Simulation summary

[HSE06 hybrid DFT] Sc4HfRu (P4/mmm): density of electronic states g(E) within roughly 0.2 eV on either side of the Fermi level = 0.565 states/eV per atom
[HSE06 hybrid DFT] InAg3Ca(100) surface (I4mm), 10.3 Å film: density of electronic states g(E) within roughly 0.2 eV on either side of the Fermi level = 0.427 states/eV per atom
[HSE06 hybrid DFT] CuAg2Co2(001) surface (C2/m), 5.5 Å film: density of electronic states g(E) within roughly 0.2 eV on either side of the Fermi level = 0.303 states/eV per atom, spin polarisation of the electronic states near the Fermi level = -3.09 %, maximum site-projected spin moment = 2.276 Bohr magnetons
[HSE12s] AuPt2Fe(11-20) surface (R-3m), 6.9 Å film: density of electronic states g(E) within roughly 0.2 eV on either side of the Fermi level = 0.307 states/eV per atom, spin polarisation of the electronic states near the Fermi level = -0.96 %, maximum site-projected spin moment = 3.581 Bohr magnetons
[HISS] Al4RhRu3(100) surface (I4/mmm), 4.2 Å film: density of electronic states g(E) within roughly 0.2 eV on either side of the Fermi level = 0.510 states/eV per atom
[HSE12s] InZn3, (001) surface slab, about 8 Å thick, with Pb for the outermost In (remark: doubtful): density of electronic states g(E) within roughly 0.2 eV on either side of the Fermi level = 0.178 states/eV per atom
[r2SCAN meta-GGA] W2VCN2(11-20) surface (P-6m2), 7.1 Å film: density of electronic states g(E) within roughly 0.2 eV on either side of the Fermi level = 0.502 states/eV per atom
[optB88-vdW] ordered Hf0.25Zr0.5Ti0.25N(11-20) surface (P-6m2), 4.6 Å film: density of electronic states g(E) within roughly 0.2 eV on either side of the Fermi level = 0.667 states/eV per atom
[r²SCAN+D3(BJ)-ATM] Pt3Ta2S2Se8 (C2/m), freestanding sheet, 1 layer: density of electronic states g(E) within roughly 0.2 eV on either side of the Fermi level = 0.228 states/eV per atom
[HISS] PtZr2Ge, (010) surface slab, about 8 Å thick (on the ordered crystal's own axes): density of electronic states g(E) within roughly 0.2 eV on either side of the Fermi level = 0.478 states/eV per atom
[DFT (PBEsol)] Ir2BiO6 (P-31m), (11-20) surface, 5.3 Å film (remark: not the ground state): density of electronic states g(E) within roughly 0.2 eV on either side of the Fermi level = 0.729 states/eV per atom, maximum site-projected spin moment = 0.000 Bohr magnetons
[HSE06 hybrid DFT] MgPtCuIn (F-43m), (110) surface, 6.7 Å film: density of electronic states g(E) within roughly 0.2 eV on either side of the Fermi level = 0.362 states/eV per atom